Calculations on NaFe2AgF7 (Imma) with PBE+U yield a net moment of 0.82 μB/atom.

Calculations on ReMoTe₄ (P-6m2) (1 GPa) with rev-vdW-DF2 (remark: doubtful) yield a net moment of 0.06 μB/atom.

With PBE+U, we obtain for CrTlLi₄O₄ (Fmm2) a net moment of 0.30 μB/atom.

Calculations on Al₂FeLa₃O₉ (P4/mmm) (+2% [001] uniaxial strain) with DFT-LDA yield a net moment of 0.17 μB/atom.

Calculations on CoRu₂ (Fmmm) with DFT (r2SCAN) yield a net moment of 1.25 μB/atom.

With DFT (PBE), we obtain for Bi₄Pt₄GdLa₃ (P-43m) (+0.75% [001] uniaxial strain) a net moment of 0.58 μB/atom.

With DFT-LDA, we obtain for L12 Fe₃Ge a net moment of 1.44 μB/atom. Measurements on Fe3Ge (Pm-3m) find a saturation moment per atom of 1.65 μB (cubic L1_2 (ε1), 0 K).

With DFT (PBEsol), we obtain for Mn₈Zr₃Si (P3m1) (-2.4% [0001] uniaxial strain) a net moment of 0.01 μB/atom.

Calculations on Li5Co2Mn5O12 (C2) with PBE+U yield a net moment of 1.08 μB/atom.

Calculations on Al₈Ni₇Co (Pmmm) ((001) in-plane biaxial strain of +1%) with DFT (PBE) yield a net moment of 0.04 μB/atom.

Calculations on RuAuC₂O₆ (R-3) with DFT (r2SCAN) yield a net moment of 0.10 μB/atom.

Calculations on MnNaK₃Cl₆ (R-3c) (magnetic ordering: ferromagnetic) with DFT-LDA yield a net moment of 0.45 μB/atom.